{"formula": "Ti4Be5Si3", "sg": "Pm", "xc": "DFT (r2SCAN)", "bulk modulus B [GPa]": 146}
{"formula": "Sc2SeS", "sg": "P63/mmc", "xc": "DFT (PBEsol)", "bulk modulus B [GPa]": 102}
{"formula": "Tl2MgGeSe4", "sg": "C2/c", "xc": "r2SCAN+rVV10", "bulk modulus B [GPa]": 25}
{"formula": "monoclinic Ba2 Cu3 Na1 S5", "sg": "No. 12", "xc": "DFT (r2SCAN)", "bulk modulus B [GPa]": 53}
{"formula": "Mg2B", "sg": "P-3m1", "xc": "DFT (r2SCAN)", "bulk modulus B [GPa]": 69}
{"formula": "Hf2V2WO12", "sg": "Pbcn", "xc": "DFT (r2SCAN)", "bulk modulus B [GPa]": 49}
{"formula": "tetragonal Be2 P4 Si1 Sn1", "sg": "No. 82", "xc": "DFT (r2SCAN)", "bulk modulus B [GPa]": 88}
{"formula": "triclinic O13 Sc2 Ti5", "sg": "No. 2", "xc": "DFT (r2SCAN)", "bulk modulus B [GPa]": 191}
{"formula": "Ba3Nb2O7", "sg": "I4/mmm", "xc": "DFT (r2SCAN)", "bulk modulus B [GPa]": 142}
{"formula": "rhombohedral Cu1 Li1 Pb1 Rh2 Sn1 Zr2", "sg": "No. 160", "xc": "r2SCAN+rVV10", "bulk modulus B [GPa]": 144}
{"formula": "B1 zinc selenide", "observed": "ZnSe (zincblende, F-43m): bulk modulus = 62.4 GPa", "xc": "DFT (r2SCAN)", "bulk modulus B [GPa]": 81}
{"formula": "LiLaPt2O4", "sg": "P42/mmc", "xc": "DFT (r2SCAN)", "bulk modulus B [GPa]": 150}
{"formula": "trigonal Sb2 Se1", "sg": "No. 164", "xc": "r2SCAN+rVV10", "bulk modulus B [GPa]": 36}
{"formula": "AlN", "sg": "R-3c", "observed": "AlN (wurtzite, P63mc): bulk modulus = 211 GPa", "xc": "DFT (r2SCAN)", "bulk modulus B [GPa]": 93}
{"formula": "tetragonal Ca2 Ge2 Mg1", "sg": "No. 127", "xc": "DFT (r2SCAN)", "bulk modulus B [GPa]": 50}
{"formula": "orthorhombic Mg2 Ni1 O4", "sg": "No. 74", "xc": "r2SCAN+U", "bulk modulus B [GPa]": 160}
{"formula": "Hf4CN3", "sg": "R-3m", "xc": "DFT (r2SCAN)", "bulk modulus B [GPa]": 270}
{"formula": "Cs4In2BiSb3", "sg": "Cmcm", "xc": "r2SCAN+rVV10", "bulk modulus B [GPa]": 13}
{"formula": "monoclinic Fe1 Mn3 Ni6", "sg": "No. 12", "xc": "DFT (r2SCAN)", "bulk modulus B [GPa]": 169}
{"formula": "cubic Pb1 Pd1 Zr1", "sg": "No. 216", "xc": "DFT (r2SCAN)", "bulk modulus B [GPa]": 115}
{"formula": "half-Heusler LuPtSb", "sg": "No. 216", "xc": "r2SCAN+rVV10", "bulk modulus B [GPa]": 120}
{"formula": "tetragonal Cu1 Hf1 Nb1", "sg": "No. 129", "xc": "DFT (r2SCAN)", "bulk modulus B [GPa]": 145}
{"formula": "hexagonal Co1 Ge1 La1", "sg": "No. 189", "xc": "DFT (r2SCAN)", "bulk modulus B [GPa]": 74}
{"formula": "tetragonal Ca1 La1 Te4 Y2", "sg": "No. 123", "xc": "DFT (PBEsol)", "bulk modulus B [GPa]": 60}
{"formula": "Hf2As3", "sg": "P4/nmm", "xc": "r2SCAN+rVV10", "bulk modulus B [GPa]": 91}
{"formula": "trigonal Al1 Lu1 O6 Te1", "sg": "No. 149", "xc": "DFT (r2SCAN)", "bulk modulus B [GPa]": 174}
{"formula": "monoclinic O8 Sn6 Ti1", "sg": "No. 14", "xc": "DFT (r2SCAN)", "bulk modulus B [GPa]": 31}
{"formula": "monoclinic Al1 Nb1 O3", "sg": "No. 12", "xc": "DFT (r2SCAN)", "bulk modulus B [GPa]": 202}
{"formula": "rhombohedral Hf1 N4 Zr2", "sg": "No. 166", "xc": "DFT (r2SCAN)", "bulk modulus B [GPa]": 217}
{"formula": "X2-LSO", "observed": "bulk modulus = 135 GPa", "xc": "DFT (r2SCAN)", "bulk modulus B [GPa]": 110}
{"formula": "orthorhombic zirconium diboride", "sg": "No. 65", "observed": "ZrB2 (P6/mmm): bulk modulus = 218 GPa", "xc": "DFT (r2SCAN)", "bulk modulus B [GPa]": 245}
{"formula": "Cs2Ag2Cu2TaVTe8", "sg": "P21", "xc": "r2SCAN+rVV10", "bulk modulus B [GPa]": 19}